Simulation summary

Crystal	Space group	System	Method	Remark	Result
C6Al2Cl10N2S4	P-1, triclinic	uniaxially strained by +2% along [001], zero transverse strain	rVV10	-	strain energy E_s 0.626 meV/atom; axial stress under uniaxial loading (tensile positive) 0.457 GPa
SiO2	P6222	+2.4% uniaxial strain along [0001], other dimensions held	non-SCC DFTB (tight binding)	-	strain energy E_s 4.917 meV/atom; axial stress under uniaxial loading (tensile positive) 4.996 GPa
IrCu11	P-62m, hexagonal	biaxial ε_∥ = +1.5%, (11-20) plane	PET-OMat-S (machine-learned potential)	-	strain energy E_s 3.729 meV/atom; mean in-plane stress (negative in compression) 3.204 GPa
CuAu-ordered CuInS2	P-4m2	-1% uniaxial strain along [110]	MS2	-	strain energy E_s 0.299 meV/atom; axial stress under uniaxial loading (tensile positive) -0.397 GPa
Pd6NiBi	P4/mmm	-2% uniaxial strain along [001]	PBEsol	-	strain energy E_s 0.728 meV/atom; axial stress under uniaxial loading (tensile positive) -0.898 GPa
antiperovskite Ti3AlN	-	uniaxial strain ε = +2.4% along [001]	BLYP	-	strain energy E_s -0.325 meV/atom; axial stress under uniaxial loading (tensile positive) 0.310 GPa
Au8Ag3	C2/m, monoclinic	biaxial ε_∥ = +3%, (001) plane	r2SCAN	-	strain energy E_s 7.580 meV/atom; mean in-plane stress (negative in compression) 2.165 GPa
V4TiC5	R-3m, rhombohedral	biaxial ε_∥ = -1%, (0001) plane	PET-OMAD-S (machine-learned potential)	-	strain energy E_s 2.938 meV/atom; mean in-plane stress (negative in compression) -5.313 GPa
Mg2CoZn3	R-3m, rhombohedral	+2.4% shear deformation between [11-20] and [1-100]	MACE-MPA-0 (machine-learned potential)	-	strain energy E_s 1.124 meV/atom; τ 0.971 GPa
Ti12FeCo3	C2/m, monoclinic	biaxial ε_∥ = -1%, (001) plane	PET-OMat-S (machine-learned potential)	-	strain energy E_s 1.956 meV/atom; mean in-plane stress (negative in compression) -2.079 GPa
Pt6AgAu	P4/mmm, tetragonal	biaxial ε_∥ = -1.5%, (001) plane	PET-OMat-S (machine-learned potential)	-	strain energy E_s 3.543 meV/atom; mean in-plane stress (negative in compression) -2.461 GPa
Zr4S2Se5Te	P3m1, trigonal	+1.5% equibiaxial strain in (0001), other strain components zero	rev-vdW-DF2	-	strain energy E_s 3.801 meV/atom; mean in-plane stress (negative in compression) 1.719 GPa
TaPt2Pd	Pmmn, orthorhombic	+1.6% equibiaxial strain in (001), other strain components zero	SevenNet-l3i5 (machine-learned potential)	-	strain energy E_s 13.45 meV/atom; mean in-plane stress (negative in compression) 8.106 GPa
ZrTiZnGa	I-4m2	-1.2% biaxial strain in the (001) plane	PET-OMat-S (machine-learned potential)	-	strain energy E_s 1.828 meV/atom; mean in-plane stress (negative in compression) -1.353 GPa
Ba2InP2	Cmc2_1, orthorhombic	biaxial ε_∥ = +1.5%, (001) plane	SevenNet-0 (machine-learned potential)	doubtful: it relaxed to a cell whose proportions differ from the given one's by over 8%	strain energy E_s 2.149 meV/atom; mean in-plane stress (negative in compression) 0.650 GPa
ScBi3Sb2Te9	P3m1, trigonal	uniaxially strained by +1% along [11-20], zero transverse strain	SevenNet-l3i5+D3(BJ) (machine-learned potential)	-	strain energy E_s 0.606 meV/atom; axial stress under uniaxial loading (tensile positive) 0.594 GPa
MgZrF6	P4/mmm, tetragonal	biaxial ε_∥ = +2.4%, (001) plane	OFR2	-	strain energy E_s 14.24 meV/atom; mean in-plane stress (negative in compression) 5.372 GPa
In2Al2STe3	P3m1, trigonal	biaxial ε_∥ = +2%, (0001) plane	MACE-MPA-0+D3(BJ) (machine-learned potential)	-	strain energy E_s 5.385 meV/atom; mean in-plane stress (negative in compression) 1.369 GPa
Sr2WO4	I4/mmm, tetragonal	biaxial ε_∥ = +3%, (100) plane	MACE-MPA-0 (machine-learned potential)	-	strain energy E_s 13.71 meV/atom; mean in-plane stress (negative in compression) 4.661 GPa
Ba2AgSbO6	I4/m, tetragonal	uniaxially strained by +2.4% along [001], zero transverse strain	SevenNet-0+D3(BJ) (machine-learned potential)	-	strain energy E_s 3.086 meV/atom; axial stress under uniaxial loading (tensile positive) 2.682 GPa
BaIrF6	R-3m, rhombohedral	uniaxial strain ε = -1.5% along [11-20]	r2SCAN	doubtful	strain energy E_s 0.720 meV/atom
Fe5RhPt2	I4/mmm	+2% biaxial strain in the (001) plane	PBEsol	doubtful	strain energy E_s 5.883 meV/atom
orthorhombic ZnSiN2	Pna21	+5.4% shear strain between [100] and [010]	MACE-MPA-0 (machine-learned potential)	-	strain energy E_s 11.84 meV/atom; τ 6.604 GPa
SrCaMg4Al4N8	P1, triclinic	+2.25% equibiaxial strain in (001), other strain components zero	r2SCAN	-	strain energy E_s 11.60 meV/atom; mean in-plane stress (negative in compression) 6.712 GPa
PrTiGe	P4/nmm, tetragonal	biaxial ε_∥ = +2.4%, (100) plane	SevenNet-l3i5 (machine-learned potential)	-	strain energy E_s 7.456 meV/atom; mean in-plane stress (negative in compression) 2.134 GPa
Ti2AlC MAX phase	P6_3/mmc, hexagonal	biaxial ε_∥ = +1.5%, (10-10) plane	SevenNet-l3i5 (machine-learned potential)	-	strain energy E_s 4.915 meV/atom; mean in-plane stress (negative in compression) 3.660 GPa
GeSb2Te4	R3m, rhombohedral	uniaxially strained by +2.4% along [11-20], zero transverse strain	r²SCAN+rVV10	-	strain energy E_s 3.820 meV/atom; axial stress under uniaxial loading (tensile positive) 1.619 GPa
La4As2SSe2	C2/m, monoclinic	uniaxial strain ε = -2% along [010]	CHGNet 0.3.0 (machine-learned potential)	-	strain energy E_s 1.827 meV/atom; axial stress under uniaxial loading (tensile positive) -0.940 GPa
Sb4Te3	R-3m, rhombohedral	biaxial ε_∥ = -1.5%, (0001) plane	optPBE-vdW	-	strain energy E_s 3.151 meV/atom; mean in-plane stress (negative in compression) -0.991 GPa
YAsTe	Pnma	+3% shear strain between [001] and [100]	PET-OMAD-S (machine-learned potential)	doubtful: the cells may differ in a second way, such as a distortion that only some of them made, so their differences needn't come from the stated change	strain energy E_s 0.647 meV/atom; τ 0.745 GPa
La2PtAs2	P6_3/mmc, hexagonal	biaxial ε_∥ = +3%, (0001) plane	PET-OMAD-S (machine-learned potential)	-	strain energy E_s 17.93 meV/atom; mean in-plane stress (negative in compression) 3.833 GPa
ordered Ga0.8Al0.2Sb	Cm, monoclinic	uniaxial strain ε = +0.75% along [0001]	PBEsol	doubtful: it relaxed to a cell whose proportions differ from the given one's by over 8%	strain energy E_s 0.429 meV/atom; axial stress under uniaxial loading (tensile positive) 0.703 GPa